DFT results

Crystal & Symmetry & Case & Method & Remark & Formation energy [eV/atom] \\
\hline
Nb9Fe2Ru & C2/m & - & PET-OMat-S (machine-learned potential) & - & 0.0 \\
CrRh2 & Immm, no. 71 & - & DFT (PBEsol) & not the ground state; doubtful & 0.0 \\
Mg2YPd3 & P4/mmm, no. 123 & - & DFT (PBEsol) & - & -0.7 \\
CaAu4Ag2 & I4/mmm & - & SG4 & - & -0.3 \\
ZnCd3At8 & P-3m1 & - & rVV10 & - & -0.6 \\
AlIn2Se2S2 & C2/m, no. 12 & - & DFT-LDA & doubtful: it includes the strain energy of another functional's geometry & -0.6 \\
Pt3GeSi2 & C222, no. 21 & - & DFT (r2SCAN) & doubtful & -0.4 \\
copper aluminum disulfide (CuAlS2) & P3m1, no. 156 & - & DFT (PBEsol) & - & -0.8 \\
Cs2KRbAu4Se4 & Imm2, no. 44 & - & PET-MAD-S 1.6 (machine-learned potential) & - & -0.9 \\
ordered ScSe0.75S0.25 & Pm-3m, no. 221 & - & r2SCAN-L & - & -1.8 \\
Sc6Pd3LiAg2 & Immm, no. 71 & - & DFT-LDA & doubtful: it includes the strain energy of another functional's geometry & -0.6 \\
VMo & Pm-3m, no. 221 & 1 + 1 superlattice & revTPSS & - & -0.1 \\
Ta2NbAu & P4/mmm, no. 123 & - & RPA@r2SCAN & - & 0.0 \\
CaY2Cu & P4/mmm, no. 123 & - & SevenNet-0 (machine-learned potential) & - & -0.1 \\
Ti6W3Ni2Pd & Immm, no. 71 & - & SevenNet-l3i5 (machine-learned potential) & - & -0.3 \\
LaPdZn2Si & Imm2, no. 44 & - & WC & doubtful: it includes the strain energy of another functional's geometry & -0.6 \\